Computed values

compound	case	method	remark	result
gaseous Ti(OEt)2	name: diethoxotitanium	ωB97M-V//ωB97X-D3(BJ)	not checked against measurements	first vertical ionization energy 6.44 eV; adiabatic IE 6.23 eV; EA (vertical) 0.52 eV; EA (adiabatic) 0.61 eV; vertical detachment energy (VDE) of the anion 0.61 eV
gaseous GaMe(tBu)	name: (tert-butyl)(methyl)gallium	PBE0-D3(BJ)//ωB97X-D3(BJ)	not checked against measurements	first vertical ionization energy 6.66 eV; adiabatic IE 5.72 eV; EA (vertical) 0.63 eV; EA (adiabatic) 1.01 eV; vertical detachment energy (VDE) of the anion 1.27 eV
gaseous SbPhCl2	name: dichloro(phenyl)antimony	ωB97M-V//ωB97X-D3(BJ)	not checked against measurements	first vertical ionization energy 9.44 eV; adiabatic IE 9.01 eV; EA (vertical) 0.33 eV; EA (adiabatic) 1.72 eV; vertical detachment energy (VDE) of the anion 3.38 eV
gaseous SnCp	name: (cyclopentadienyl)tin	r2SCAN-D4//ωB97X-D3(BJ)	not checked against measurements	first vertical ionization energy 5.86 eV; adiabatic IE 5.21 eV; EA (vertical) 0.46 eV; adiabatic electron affinity (rearranged anion) 0.93 eV; VDE of the rearranged anion 1.28 eV
gaseous BHMe	name: hydrido(methyl)boron	PBE0-D3(BJ)//ωB97X-D3(BJ)	not checked against measurements	first vertical ionization energy 8.11 eV; EA (adiabatic) -0.13 eV; vertical detachment energy (VDE) of the anion 0.13 eV
gaseous YMe3	name: trimethylyttrium	ωB97M-V//ωB97X-D3(BJ)	not checked against measurements	first vertical ionization energy 8.58 eV; adiabatic IE 7.84 eV; EA (vertical) 0.52 eV; EA (adiabatic) 0.64 eV; vertical detachment energy (VDE) of the anion 0.73 eV
gaseous IrCp(CO)(SMe2)	name: carbonyl(cyclopentadienyl)(dimethyl sulfide)iridium	ωB97M-V//ωB97X-D3(BJ)	not checked against measurements	first vertical ionization energy 6.57 eV; adiabatic IE 6.27 eV
gaseous SiH3(vinyl)	name: vinylsilane	PBE0-D3(BJ)//ωB97X-D3(BJ)	not checked against measurements	first vertical ionization energy 10.15 eV; adiabatic IE 9.63 eV
gaseous WOCl4	name: tetrachlorooxotungsten	ωB97M-V//ωB97X-D3(BJ)	not checked against measurements	first vertical ionization energy 11.24 eV; adiabatic IE 10.39 eV; EA (vertical) 3.61 eV; EA (adiabatic) 3.85 eV; vertical detachment energy (VDE) of the anion 4.07 eV
gaseous SnFBr3	name: tribromofluorotin	CCSD(T)//ωB97X-D3(BJ)	not checked against measurements	first vertical ionization energy 11.30 eV; adiabatic IE 10.71 eV; EA (vertical) 1.45 eV; EA (adiabatic) 2.55 eV; vertical detachment energy (VDE) of the anion 3.42 eV
gaseous GeH3Ph	name: phenylgermane	r2SCAN-D4//ωB97X-D3(BJ)	not checked against measurements	first vertical ionization energy 8.99 eV; adiabatic IE 8.79 eV
gaseous LaF	name: lanthanum monofluoride	CCSD(T)//ωB97X-D3(BJ)	not a one-electron transition, so may not be a spectrum's first strong band	first vertical ionization energy 5.69 eV
gaseous MoH(CO)3	name: tricarbonylhydridomolybdenum	CCSD(T)//ωB97X-D3(BJ)	not checked against measurements	first vertical ionization energy 8.10 eV; adiabatic IE 7.15 eV; EA (vertical) 2.39 eV; EA (adiabatic) 3.15 eV; vertical detachment energy (VDE) of the anion 3.55 eV
gaseous GeFI2	name: fluorodiiodogermyl radical	CCSD(T)//ωB97X-D3(BJ)	not checked against measurements	first vertical ionization energy 8.74 eV; adiabatic IE 8.00 eV; EA (adiabatic) 3.78 eV
gaseous TiCl(OH)3	name: chlorotrihydroxotitanium	r2SCAN-D4//ωB97X-D3(BJ)	not checked against measurements	first vertical ionization energy 10.59 eV; adiabatic IE 10.28 eV; EA (vertical) 0.09 eV; EA (adiabatic) 0.74 eV; vertical detachment energy (VDE) of the anion 1.42 eV
gaseous WF3	name: tungsten trifluoride	B2GP-PLYP-D3(BJ)//ωB97X-D3(BJ)	not checked against measurements; a ground state's spin is unsure	first vertical ionization energy 9.00 eV; EA (vertical) 1.23 eV; EA (adiabatic) 1.25 eV
gaseous SnCl3(NC4H8)	name: trichloro(pyrrolidino)tin	ωB97M-V//ωB97X-D3(BJ)	not checked against measurements	first vertical ionization energy 8.90 eV; EA (vertical) 0.49 eV; EA (adiabatic) 2.00 eV; vertical detachment energy (VDE) of the anion 3.37 eV
gaseous GaBr2I	name: dibromoiodogallium	CCSD(T)//ωB97X-D3(BJ)	-	first vertical ionization energy 10.08 eV
gaseous Ta(NtBu)Br3	name: tribromo(tert-butylimido)tantalum	B2GP-PLYP-D3(BJ)//ωB97X-D3(BJ)	not checked against measurements	first vertical ionization energy 9.57 eV; adiabatic IE 9.11 eV; EA (vertical) 0.80 eV; EA (adiabatic) 1.18 eV; vertical detachment energy (VDE) of the anion 1.59 eV
gaseous AgO	name: silver monoxide	CCSD(T)//ωB97X-D3(BJ)	not checked against measurements	first vertical ionization energy 9.09 eV; adiabatic IE 8.90 eV; EA (vertical) 1.25 eV; EA (adiabatic) 1.29 eV; vertical detachment energy (VDE) of the anion 1.35 eV
gaseous YCl2(SMe)	name: dichloro(methanethiolato)yttrium	ωB97M-V//ωB97X-D3(BJ)	not checked against measurements	first vertical ionization energy 9.35 eV; adiabatic IE 8.65 eV; EA (vertical) 1.11 eV; EA (adiabatic) 1.26 eV; vertical detachment energy (VDE) of the anion 1.42 eV
gaseous RuMe(CO)	name: carbonyl(methyl)ruthenium	r2SCAN-D4//ωB97X-D3(BJ)	not checked against measurements	first vertical ionization energy 7.62 eV; adiabatic IE 7.56 eV; EA (vertical) 0.95 eV
gaseous VOF3	name: trifluorooxovanadium	r2SCAN-D4//ωB97X-D3(BJ)	not checked against measurements	first vertical ionization energy 13.49 eV; adiabatic IE 12.67 eV; EA (vertical) 1.32 eV; EA (adiabatic) 2.25 eV; vertical detachment energy (VDE) of the anion 2.88 eV
gaseous Ge(O)H	name: hydridooxogermanium	PBE0-D3(BJ)//ωB97X-D3(BJ)	not checked against measurements	first vertical ionization energy 9.85 eV; adiabatic ionization energy (AIE) including structural rearrangement of the cation 5.66 eV; EA (vertical) 1.89 eV; EA (adiabatic) 2.07 eV; vertical detachment energy (VDE) of the anion 2.12 eV
gaseous ZrCp(NMe2)2	name: (cyclopentadienyl)bis(dimethylamido)zirconium	r2SCAN-D4//ωB97X-D3(BJ)	not checked against measurements	first vertical ionization energy 5.38 eV; adiabatic IE 5.23 eV
gaseous Co(OMe)	name: methoxocobalt	PBE0-D3(BJ)//ωB97X-D3(BJ)	not checked against measurements; a ground state's spin is unsure; not a one-electron transition, so may not be a spectrum's first strong band	first vertical ionization energy 7.63 eV
gaseous AsH2(SMe)	name: (methanethiolato)arsine	CCSD(T)//ωB97X-D3(BJ)	not checked against measurements	first vertical ionization energy 9.09 eV; adiabatic IE 8.66 eV; EA (adiabatic) 0.07 eV; vertical detachment energy (VDE) of the anion 1.07 eV
gaseous BH(OtBu)	name: (tert-butoxo)hydridoboron	ωB97M-V//ωB97X-D3(BJ)	not checked against measurements	first vertical ionization energy 7.33 eV; adiabatic IE 5.63 eV; EA (adiabatic) 0.08 eV; vertical detachment energy (VDE) of the anion 0.41 eV
gaseous SnH2Br	name: bromodihydridotin	ωB97M-V//ωB97X-D3(BJ)	not checked against measurements	first vertical ionization energy 8.60 eV; adiabatic IE 7.71 eV; EA (vertical) 1.90 eV; EA (adiabatic) 2.60 eV; vertical detachment energy (VDE) of the anion 3.07 eV
gaseous PhSH	name: benzenethiol	CCSD(T)//ωB97X-D3(BJ)	-	first vertical ionization energy 8.43 eV; adiabatic IE 8.32 eV
gaseous YH2	name: yttrium dihydride	r2SCAN-D4//ωB97X-D3(BJ)	not checked against measurements	first vertical ionization energy 6.29 eV; adiabatic IE 6.23 eV; EA (vertical) 0.81 eV; EA (adiabatic) 0.87 eV; vertical detachment energy (VDE) of the anion 0.88 eV
gaseous MoO2Cl(OH)	name: chloro(hydroxo)dioxomolybdenum	r2SCAN-D4//ωB97X-D3(BJ)	not checked against measurements	first vertical ionization energy 11.37 eV; adiabatic IE 11.03 eV; EA (vertical) 0.79 eV; EA (adiabatic) 1.91 eV; vertical detachment energy (VDE) of the anion 2.65 eV